interstitial K in a-SiCN:H with 39 at.% H, q = +1, ensemble mean over amorphous models, lowest-energy site in each | r2SCAN meta-GGA (remark: this method missed its lab check; the glass is a bond-switching model) | NN distance around K 2.59 Å
interstitial K in a-SiN:H with 20 at.% H, q = +1, ensemble mean over amorphous models, lowest-energy site in each | r2SCAN meta-GGA (remark: this method missed its lab check; the glass is a bond-switching model; the guest binds to a flaw of the glass in some cells) | NN distance around K 2.56 Å